Computed values

* CaTiTeO6 (P312): r2SCAN with HSE06 band edges p type limit above valence band 2.06 eV
* GaAl₃As₄ (P4̄3m, cubic): r2SCAN with HSE06 band edges p type limit above valence band -0.38 eV, n type limit below conduction band -0.44 eV
* CuHg2BS4 (I-4): r2SCAN with HSE06 band edges p type limit above valence band 0.11 eV, n type limit below conduction band 0.43 eV
* Ag₄CdSi₂S₇ (Cc, monoclinic): r2SCAN with HSE06 band edges p type limit above valence band 0.33 eV, n type limit below conduction band 1.34 eV
* Ca₂MgO₃ (P3̄m1, trigonal): r2SCAN with HSE06 band edges (remark: only lower bounds) p type limit above valence band 0.22 eV, n type limit below conduction band 0.53 eV
* In3GaO6 (R-3): r2SCAN with HSE06 band edges p type limit above valence band 1.10 eV, n type limit below conduction band -1.77 eV
* Mg2SiO4 (Fd-3m): r2SCAN with HSE06 band edges (remark: only lower bounds) p type limit above valence band 0.97 eV
* LaSiP₃ (P2₁/c, monoclinic): r2SCAN with HSE06 band edges p type limit above valence band -0.45 eV, n type limit below conduction band -0.50 eV